DFT results

Calculations on polar orthorhombic (Pca21) ZrO2 with Gd on 6.25% of the cation sites, Ge on 3.12% of the cation sites and compensating vacancies on 1.56% of the O sites (stress-free, one quasi-random Zr29Gd2GeO63 cell, single domain, axis 1 the long one and 3 along the polarization as counted from fluorite) with LDA (remark: not checked against measurements; functionals disagree widely) yield a piezoelectric constant d33 of -3.7 pm/V and a piezoelectric constant d33,f of a clamped film (along c) of -4.75 pm/V.

Calculations on the gas-phase reaction Hf(CH3O)3Cp + SiF(OH)(OSiH3)2 → Hf(OSiF(OSiH3)2)(CH3O)2Cp + CH3OH (second reactant: a molecular model of a silanol beside a fluoride; surface modeled: silica) with ωB97M-V//ωB97X-D3(BJ) (remark: not checked against measurements; the saddle lies below the separated products) yield an activation enthalpy at 298 K (from separated reactants, singlet path) of -57.9 kJ/mol.

Calculations on the aqueous cleavage of the Sn-O bond of Sn(OH)3-OIn(OH)2(H2O) (a cluster model of an oxide of In, Ga, Zn or Sn, such as IGZO or ITO) by HF with H3O⁺ (route starting with metal binding of the new group, in 1 M pre-associated etchant with 3 extra explicit solvent waters) with ωB97M-V/C-PCM//B3LYP-D4 (remark: this method missed its lab check; includes the metal's uptake of water; the metal may hold too few waters; forms with a further bridge, which can be much lower, were left out) yield a Gibbs energy of the reactant complex relative to the separated reactants (25 °C) of -155.4 kJ/mol, a Gibbs energy of the first transition state relative to the separated reactants (Sn-F forms, 25 °C) of -129.8 kJ/mol, a Gibbs energy of the intermediate relative to the separated reactants (with the bond whole and a new group other than water on the metal, 25 °C) of -193.2 kJ/mol, a Gibbs energy of the second transition state relative to the separated reactants (Sn-O breaks, 25 °C) of -146.2 kJ/mol and a Gibbs energy of the product complex relative to the separated reactants (25 °C) of -151.0 kJ/mol.

Calculations on atomic hydrogen on the bare Co(0001) surface (surface concentration 1.19E14 cm-2) with r²SCAN+rVV10 (remark: this method missed its lab check) yield an adsorption energy (negative if bound) of -3.00 eV and an adsorption energy (against half a free H2 molecule) of -0.67 eV.

With PBE0-D3(BJ)//ωB97X-D3(BJ), we obtain for the splitting of a free ReF4 molecule into neutral ReF3 and F fragments (remark: not checked against measurements) a bond dissociation energy at 0 K of 4.67 eV.

Calculations on the Σ11 (995)/(-3 -3 13) ATGB (tilt axis [1-10]) in fcc-Al with PBEsol (remark: the same calculation in r2SCAN missed its lab check; a lower structure may exist) yield a grain boundary energy of 0.435 J/m².

With r²SCAN + harmonic transition-state theory, we obtain for S migration by the interstitial mechanism in Cu in Fm-3m (remark: not checked against measurements; the small cell strains the saddle, raising its energy; most of the impurity would be trapped at vacancies, so a measured diffusivity would be lower) a log10 of the diffusivity in m²/s (100 °C) of -14.6, a log10 of the diffusivity in m²/s (400 °C) of -10.8, a log10 of the diffusivity in m²/s (800 °C) of -9.0, an activation energy of diffusion (Arrhenius slope at 400 °C) of 0.63 eV and a log10 of the diffusion prefactor D0 in m²/s (400 °C) of -6.1.

Calculations on the aqueous cleavage of the Si-N bond of Si(OH)F2-NHSiH3 (a cluster model of silicon nitride) by H3PO4 (3 further explicit waters, etchant at 1 mol/L, associative path) with LC-ωPBE-D3(BJ)/SMD//B3LYP-D4 (remark: this method missed its lab check; the change with temperature is unreliable; ωB97M-V's Si-N barriers are far below those from measured etch rates) yield a log10 of the Eyring rate per bond in s⁻¹ (80 °C, 1 mol/L of etchant) of 6.9 and a log10 of the Eyring rate per bond in s⁻¹ (160 °C, 1 mol/L of etchant) of 5.8.

Calculations on an In substitutional complexed with the Si self-interstitial in diamond cubic Si in Fd-3m, No. 227 (charge +1, atom: Si with 1 In at 2.49 Å and 9 Si at 2.59 to 3.00 Å, part of the defect) with PBEsol ΔSCF on r²SCAN geometries (remark: such values missed their lab check; one k-point can split like atoms by about 0.3 eV; the frozen core may make Si's shifts 10 to 20% too large) yield a core-level Si 2p binding-energy shift (relative to the perfect crystal) of 0.98 eV.

Calculations on a single Co adatom on one layer of pseudomorphic W on Ru(0001) with PBEsol (remark: not checked against measurements; functionals disagree on its spin; the added element's arrangement is assumed) yield a hopping diffusion barrier in the easiest direction of 0.267 eV.

With HSE06, we obtain for an N dangling bond (backed by two Si) with added H near the interface of SiO2 on Si3N4 (in the amorphous Si3N4, 4.4 Å away from interface 1) (remark: one site in one model) a net spin moment (charge state 0) of 0.00 μB.

Calculations on Mo on B's site in h-BN in P63/mmc with DD-RSH-CAM (remark: less sure for a partly filled d or f shell) yield a transition level above valence band (+2/+1) of 0.84 eV, a transition level below conduction band (+2/+1) of 5.89 eV, a transition level above valence band (+1/0) of 3.53 eV, a transition level below conduction band (+1/0) of 3.20 eV, a transition level above valence band (0/-1) of 4.88 eV and a transition level below conduction band (0/-1) of 1.85 eV.